DFT results

According to PET-OMat-S (machine-learned potential), AgAu5P [P4/mmm] has a ΔE<sub>f</sub> of 0.05 eV/atom. At the DFT-PBEsol level, AlSiO<sub>3</sub> [No. 162] ((0001) biaxial strain, ε<sub>∥</sub> = +1.5%, ε<sub>⊥</sub> = 0) shows a harmonic average of the effective mass of holes over crystal directions of 0.806 mₑ, an energy relative to the unstrained structure of 6.267 meV/atom and an average in-plane normal stress (+ tensile, − compressive) of 6.414 GPa. According to vdW-DF2, SrScPt2Ga2 [P-3m1] has an incompressibility of 69 GPa. According to DFT-PBEsol, BaAl<sub>2</sub>Ga<sub>2</sub>O<sub>7</sub> [No. 176] has a harmonic average of the effective mass of holes over crystal directions of 2.231 mₑ. At the OFR2 level, Sr<sub>2</sub>SiH<sub>8</sub> [No. 12] (remark: doubtful: it includes the strain energy of another functional's geometry) shows a ΔE<sub>f</sub> of -0.27 eV/atom. At the DFT-PBEsol level, Sc2Re2BC2 [P1] shows a V/N of 12.7 Å^3/atom. At the MVS level, Hf2NbMo3 [R-3m] (+1% biaxial strain in the (0001) plane) shows an average DOS within approximately ±0.2 eV of the Fermi level of 0.526 states/eV per atom. At the DFT-r2SCAN level, BST50 [No. 44] shows a V/N of 12.5 Å^3/atom. At the DFT-r2SCAN level, Mg2CdY3Cu3 [Amm2] (-1.5% biaxial strain in the (001) plane) shows a cell length a of 3.887 Å, a unit-cell edge length b of 12.70 Å, a lattice parameter c of 7.557 Å, a theoretical density of 5.504 g/cm3, a nearest-neighbor distance averaged over all atoms of 2.794 Å and a d<sub>min</sub>(Y–first shell) of 2.952 Å. At the DFT-PBEsol level, CrPd<sub>5</sub>Cu<sub>2</sub> [No. 139] (remark: not the ground state) shows a V/N of 13.6 Å^3/atom. According to PBEsol+D3(BJ), SrAu<sub>3</sub>Pb [No. 129] has an average DOS within approximately ±0.2 eV of the Fermi level of 0.419 states/eV per atom. According to DFT-PBEsol, Fe<sub>2</sub>S<sub>3</sub>N [No. 12] (C2/m configuration, 50% heteroatomic pairs) has a calculated bandgap of 0.00 eV. At the MACE-MPA-0 (machine-learned potential) level, Cs<sub>2</sub>TiWN<sub>4</sub> [No. 82] shows an elastic stiffness constant C<sub>44</sub> of 26.50 GPa, an isotropic Poisson ratio (VRH) of 0.347, a polycrystalline longitudinal sound velocity of 4.052 km s⁻¹, a polycrystalline shear wave velocity of 1.960 km s⁻¹ and a Θ<sub>D</sub> (elastic) of 240.3 K. At the SCAN+rVV10 level, PtZnC4N4 [P42/mcm] (at 3 GPa) shows a conduction-band effective mass of 1.62 mₑ. According to MACE-MPA-0 (machine-learned potential), TaWMo<sub>2</sub>Si<sub>2</sub>Ge<sub>6</sub> [No. 44] has a ΔE<sub>f</sub> of -0.17 eV/atom. At the DFT-r2SCAN level, B<sub>5</sub>P<sub>2</sub>Bi<sub>2</sub>Sb [No. 160] ((11-20) in-plane biaxial strain of -1.2%) shows a lattice parameter c of 43.60 Å, a theoretical density of 6.777 g/cm3, a nearest-neighbor distance averaged over all atoms of 2.076 Å, a d<sub>min</sub>(Bi–first shell) of 2.248 Å, a distance from bismuth to the furthest atom in its first coordination sphere of 2.363 Å and an ε<sub>⊥</sub> (normal to the (11-20) plane) of 0.469 %. At the MEAM (force field) level, MnFe2Co [I4/mmm] shows an incompressibility of 183 GPa. According to DFT-r2SCAN, BaPd<sub>2</sub>S<sub>4</sub> [No. 11] ((001) in-plane biaxial strain of -1.6%) has a harmonic average of the effective mass of holes over crystal directions of 1.380 mₑ, an energy relative to the unstrained structure of 3.050 meV/atom and an average in-plane normal stress (+ tensile, − compressive) of -1.304 GPa. According to DFT-r2SCAN, Ni2In3 [P-3m1] (-0.75% uniaxial strain along [11-20]) has a calculated bandgap of 0.00 eV. At the DFT-PBEsol level, CdSc<sub>2</sub>SnO<sub>6</sub> [No. 146] (+1% uniaxial deformation along [0001]) shows a strong-absorption edge at α = 10 × 10⁴ cm⁻¹ of 3.842 eV, a R(589 nm) of 15.59 %, a refractive index at a wavelength of 589 nm of 2.305, an imaginary refractive index (589 nm) of 0.000, a refractive index at a wavelength of 193 nm of 1.987 and an imaginary refractive index (193 nm) of 1.388. At the DFT-PBEsol level, cadmium diarsenide [No. 98] shows a median of the energy distribution of optical transitions of 2.802 eV. According to DFT-PBEsol, B2 NiHf [No. 221] has a V/N of 15.5 Å^3/atom. According to DFT-PBEsol, Ce<sub>3</sub>FeIn [No. 221] has a V/N of 25.0 Å^3/atom. According to DFT-PBEsol, Hf4Mo3 [R-3m] has a frequency of the lowest Γ-point optical mode (negative values denote imaginary frequencies) of 63.43 cm^-1.